DFT results

Sn4Pb3GeSe2Te6 (space group Pm, #6) | r2SCAN meta-GGA (remark: doubtful: it includes the strain energy of another functional's geometry) | alloy formation enthalpy from the R3m parent compounds Sn2Ge2SeTe3 and Sn2Pb2SeTe3 7.941 meV/atom